oxygen vacancy with incorporated sulfur near the interface between amorphous Al2O3 and the amorphous SiO2 beneath it (0.6 angstroms inside the Al2O3 (amorphous) from interface 1) was studied in HSE06 (remark: one site in one model; not checked against measurements), where its passivation energy ΔE_pass relative to solid orthorhombic S8 (negative = exothermic), EF at midgap of amorphous Al2O3 equals -1.27 eV and its ΔE for passivation by H2S with H2 released, negative if exothermic, EF at mid-gap of a-Al2O3 equals -0.85 eV.